titanium nitride (space group Fm3̄m), step B, running along a close-packed row and exposing a triangular microfacet, on the titanium-terminated (111) surface, unreconstructed, one layer high, from the vicinal (221) surface with terraces 8.6 Å wide, lowest-energy edge termination in PBEsol at midway chemical potentials, whose least coordinated atom is Ti with 3 neighbours, with 0.67 more N atoms per period than the crystal and its terraces would have, mean over the Ti atoms with 3 neighbours within 2.53 Å | PBEsol | outward displacement from the bulk site (normal to the vicinal surface): -0.13 Å | mean change in its bond lengths from the bulk: -5.2 % | centre of its occupied d states (relative to the Fermi level): -2.68 eV